1. Fe5Co2Ni5 (C2/m): HSE average DOS within approximately ±0.4 eV of the Fermi level 0.301 states/eV per atom, spin polarisation near the Fermi level -32.36 %, highest spin moment of any atom 3.321 μB
2. CSi7 (P-4m2): GFN1-xTB (tight binding) average DOS within approximately ±0.2 eV of the Fermi level 0.041 states/eV per atom, G_VRH 54.18 GPa, E_VRH 139.1 GPa, elastic stiffness coefficient c11 192.0 GPa, elastic stiffness coefficient c12 54.96 GPa, elastic stiffness coefficient c13 78.92 GPa
3. IrMn8 (I4/mmm): GGA-PBEsol (remark: not the ground state; doubtful) atomic volume 10.8 A^3/atom
4. TaMoCo6 (I4mm): r²SCAN theoretical density 11.39 g cm⁻³, mean nearest-neighbour (NN) spacing 2.490 angstrom, unit-cell parameter a 3.581 angstrom, c-axis length 14.34 angstrom, ⟨d⟩ from the Mo site to its 12 NNs 2.510 angstrom
5. Si4AsN3O2 (P1), P1 order with 54% unlike pairs: r²SCAN atomic volume 13.5 A^3/atom
6. KNaTa2O6 (Amm2), -1.5% biaxial strain in the (100) plane: SevenNet-0 (machine-learned potential) atomic volume 12.6 A^3/atom
7. LaLuSi2 (Amm2): GGA-PBEsol atomic volume 22.3 A^3/atom
8. Mn3FeAl4 (P4/mmm): PBEsol+DMFT maximum dynamically screened moment of a d shell in the paramagnetic state 2.107 μB, largest equal-time local magnetic moment of any d shell 2.653 μB
9. MgAl2B6 (P6/mmm): DFT-LDA atomic volume 8.5 A^3/atom
10. TiNi4Zn2Ge (P4/mmm), P4/mmm order with 100% unlike pairs: HSE average DOS within approximately ±0.4 eV of the Fermi level 0.423 states/eV per atom
11. Fe5Ni7 (Cmmm): r²SCAN atomic volume 11.1 A^3/atom
12. Pb3Sb2O8 (C2/m): r2SCAN+rVV10 atomic volume 16.0 A^3/atom
13. TaCo (P4/nmm), on the lattice of TaRh: GGA-PBEsol average DOS within approximately ±0.2 eV of the Fermi level 1.324 states/eV per atom, average Fermi velocity 2.262 10⁵ m/s, spin polarisation near the Fermi level -52.76 %, highest spin moment of any atom 0.698 μB
14. Hf2NbGe2 (P4/mbm): optB88-vdW average DOS within approximately ±0.2 eV of the Fermi level 0.436 states/eV per atom
15. Sc5Pt4Li (P4/mmm), -0.8% biaxial strain in the (001) plane: r²SCAN average DOS within approximately ±0.2 eV of the Fermi level 0.632 states/eV per atom, mean in-plane normal stress in the tension-positive convention -1.906 GPa
16. Na2TlPSe4 (I-42m): r²SCAN atomic volume 28.3 A^3/atom
17. Li2RhGa (F-43m), +2.4% biaxial strain in the (001) plane: HSE (remark: doubtful) E_strained − E_unstrained 2.289 meV/atom
18. YBO2Se (Cmc2_1): r²SCAN E_f -2.74 eV per atom
19. Mo2RhAg5 (Amm2): PET-OMat-S (machine-learned potential) atomic volume 16.9 A^3/atom
20. NdSiO (C2/m): r²SCAN (remark: not the ground state) highest spin moment of any atom 2.909 μB
21. NaBaHfNbO6 (F-43m): GGA-PBEsol (remark: without LO-TO splitting) highest phonon wavenumber at q = 0 (without LO–TO splitting) 867 1/cm
22. CBr4 (Fdd2): r2SCAN+D3(BJ) effective mass of electrons 1.42 m_e
23. InAl2N2P (P3m1): r²SCAN average DOS within approximately ±0.2 eV of the Fermi level 0.057 states/eV per atom
24. HgZr2Mo (P4/mmm), on the lattice of MgZr2Mo: PBEsol+SOC average DOS within approximately ±0.2 eV of the Fermi level 0.823 states/eV per atom, average Fermi velocity 3.429 10⁵ m/s
25. FeAlSn (I4mm), +2.25% biaxial strain in the (001) plane, other dimensions held: PBEsol+DMFT maximum dynamically screened moment of a d shell in the paramagnetic state 0.980 μB, largest equal-time local magnetic moment of any d shell 1.889 μB, quasiparticle mass enhancement 3.116
26. PbGe2Te3 (P2_1/m): WC (remark: doubtful: it includes the strain energy of another functional's geometry) E_f -0.10 eV per atom
27. ordered AlTe0.5Se0.5 (P3m1): BEEF-vdW atomic volume 30.4 A^3/atom
28. CrAl (Pm-3m): r²SCAN (remark: not the ground state) elastic-constant Debye temperature TD 636.6 K
29. Sr2CuO2I (R-3m), -2.4% biaxial strain in the (0001) plane, other dimensions held: sX-LDA theoretical smallest direct gap 3.692 eV
30. MnCr4Ir4 (Imm2): mBEEF (remark: not the ground state) average DOS within approximately ±0.2 eV of the Fermi level 0.846 states/eV per atom, spin polarisation near the Fermi level 4.60 %, highest spin moment of any atom 3.503 μB
31. PdAg3 (P6_3/mmc): HSE theoretical band gap Eg 0.00 eV
32. h-BN (P63/mmc), -1.5% biaxial strain in the (0001) plane: r2SCAN+rVV10 effective mass of electrons 0.54 m_e